{"formula": "Cd2YPO6", "sg": "R-3", "xc": "DD-RSH-CAM", "calculated smallest direct gap [eV]": 4.849}